{"formula": "Na2NiSnO4", "sg": "P2/m", "case": "neutral Na-on-Ni antisite, 32-atom cell", "xc": "r2SCAN", "average outward breathing displacement of the defect's nearest neighbours [angstrom]": 0.149, "maximum change in position of a host atom [angstrom]": 0.173}
{"formula": "BaPt2As2", "sg": "I4/mmm, tetragonal", "case": "P_As, 1 out of 10", "xc": "PET-MAD-S 1.6 (machine-learned potential)", "ΔE_sub [eV]": -0.14}
{"formula": "MgHN", "sg": "Ama2, orthorhombic", "case": "O_N, 1 out of 16", "xc": "r2SCAN", "calculated largest eigenvalue gap in the neighborhood of the Fermi level [eV]": 2.789, "calculated electronic gap between occupied and empty levels [eV]": 0.000}
{"formula": "Ti3VO8", "sg": "P2/m, monoclinic", "case": "Cl_O (site 4 of 4), 1 out of 32", "xc": "r2SCAN+D3(BJ)", "remark": "doubtful: it includes the strain energy of another functional's geometry", "ΔE_sub [eV]": 2.67}
{"formula": "TeSe2", "sg": "R-3m", "xc": "LDA", "volume per atom [Å³ per atom]": 25.9}
{"formula": "CaZrP2", "sg": "R3m, rhombohedral", "case": "(11-20)-oriented surface, 3.8 Å thick film", "xc": "HSE06", "E_vac − E_VBM [eV]": 4.81}
{"formula": "NbV4Mn5", "sg": "P4/mmm, tetragonal", "case": "(110)-oriented surface, 4.1 Å thick film", "xc": "r2SCAN", "remark": "doubtful", "DOS within ~0.2 eV of E_F [states/eV per atom]": 0.899, "spin polarisation near the Fermi level [%]": -27.51, "maximum site-projected spin moment [Bohr magnetons]": 3.221}
{"formula": "BiAsS3", "sg": "Pnma, orthorhombic", "case": "(001)-oriented surface, 6.5 Å thick film", "xc": "HISS", "CBM depth below vacuum [eV]": 4.54}
{"formula": "La2Ni2GeSi", "sg": "P-6m2, hexagonal", "case": "(11-20)-oriented surface, 6.1 Å thick film", "xc": "r2SCAN", "DOS within ~0.2 eV of E_F [states/eV per atom]": 1.084}
{"formula": "TaSn3S6Se2", "sg": "Pm, monoclinic", "xc": "mTASK", "DOS within ~0.4 eV of E_F [states/eV per atom]": 0.144}
{"formula": "Mo6Ni7", "sg": "R-3m, rhombohedral", "xc": "r2SCAN+rVV10", "DOS within ~0.4 eV of E_F [states/eV per atom]": 1.122}
{"formula": "PtPd5", "sg": "C2/m, monoclinic", "case": "(010)-oriented surface, 4.1 Å thick film", "xc": "optB86b-vdW", "remark": "doubtful: it includes the strain energy of another functional's geometry", "specific surface energy [J/m2]": 2.05}
{"formula": "Nb3Ru", "sg": "Immm", "xc": "PET-OMat-S (machine-learned potential)", "volume per atom [Å³ per atom]": 17.1}
{"formula": "Ge4Se3Te", "sg": "P21/m", "case": "sheet, 2 layers", "xc": "r2SCAN", "E_vac − E_VBM [eV]": 4.75}
{"formula": "CaCuAl", "sg": "I4/mmm", "xc": "PBEsol", "lowest q = 0 optical phonon frequency ν_opt (minus sign if imaginary) [1/cm]": 72.88}
{"formula": "YScIr", "sg": "Pnma, orthorhombic", "xc": "HSE06", "DOS within ~0.4 eV of E_F [states/eV per atom]": 0.614}